[SCC-DFTB (tight binding)] Ag, (001) facet, 12.2 Å thick film: γ_surf = 1.20 J m⁻²; vs measured: Ag (Fm-3m): mean surface energy = 1.14 J/m² (crystal-vapor)